Calculated properties

Compound & Symmetry & System & Theory & V/N [Å³ per atom] \\
\hline
KCsClI & P4/mmm & at 1 GPa & PBEsol+D3 & 41.6 \\